Simulation summary

Compound & Space group & System & Functional & Remark & Result \\
\hline
L-antimony(III) oxide fluoride & Pnma & neutral Sb vacancy, cell size N_atoms = 24 & HSE06@PBE & - & calculated HOMO-LUMO energy gap ΔEHL 1.418 eV; total spin moment per cell 1 μB; maximum local spin moment 0.243 μB \\
AgCuHgI4 & P222 & - & HSE06 & - & calculated HOMO-LUMO energy gap ΔEHL 1.661 eV \\
ordered Sn0.125Ge0.875 & Pmm2 & Bi-for-Sn substitution, site fraction 1/4 & LDA & - & calculated HOMO-LUMO energy gap ΔEHL 0.000 eV \\
Y2Sc2AlN5 & R3m & - & PBE & - & calculated HOMO-LUMO energy gap ΔEHL 0.128 eV \\
IrSi & P213 & Zn substituting for Ir, 1 in 16 & PBE & - & calculated HOMO-LUMO energy gap ΔEHL 0.000 eV \\
Sc7AlN8 & Cmmm & neutral Al-on-Sc antisite (site 3 of 3), 32-atom cell & LDA & - & calculated HOMO-LUMO energy gap ΔEHL 0.000 eV \\
WPCl & - & neutral W antisite on the P site in a sheet, cell size N_atoms = 36 & PBEsol & - & calculated HOMO-LUMO energy gap ΔEHL 0.000 eV \\
HfTi2ZrS8 & P2/m & As substituting for S (next to 2 Hf and 1 Ti), 12.5% As & LDA & - & calculated HOMO-LUMO energy gap ΔEHL 0.000 eV \\
SnGeSi & P3m1 & neutral Ge vacancy (next to 3 Ge and 1 Si), cell size N_atoms = 36 & HSE06 & doubtful: the moment doesn't fit the electron count, so bands are partly filled on this k-mesh & calculated HOMO-LUMO energy gap ΔEHL 0.000 eV; total spin moment per cell 1.479 μB; maximum local spin moment 0.103 μB \\
ordered Cd0.5Hg0.5S0.5Te0.5 & R3m & I-for-S substitution, site fraction 1/7 & PBEsol & - & calculated HOMO-LUMO energy gap ΔEHL 0.000 eV \\
ordered Si0.5Ge0.5 & Imm2 & neutral Ge vacancy, +1.2% biaxial strain in the (110) plane, 32-atom supercell & PBEsol & - & calculated HOMO-LUMO energy gap ΔEHL 0.000 eV \\
Mg3CdZn2O6 & P3m1 & Al substituting for Zn (site 1 of 2), 1 in 6 & LDA & - & calculated HOMO-LUMO energy gap ΔEHL 0.000 eV \\
ScGe2SbSe5 & - & Bi-for-Se substitution (next to 6 Ge) in a sheet, 20% Bi substitution & WC & - & calculated HOMO-LUMO energy gap ΔEHL 0.000 eV \\
InAl2N3 & P3m1 & Pb-for-Al substitution (site 2 of 4), 25% Pb substitution & PBEsol & doubtful: the moment doesn't fit the electron count, so bands are partly filled on this k-mesh & calculated HOMO-LUMO energy gap ΔEHL 0.000 eV \\
CaGa2P2 & P63/mmc & - & PBE & - & calculated HOMO-LUMO energy gap ΔEHL 0.163 eV \\
Li2GaAlGe2 & R3m & neutral Al-on-Ga antisite, 24-atom cell & AM05 & - & calculated HOMO-LUMO energy gap ΔEHL 0.021 eV \\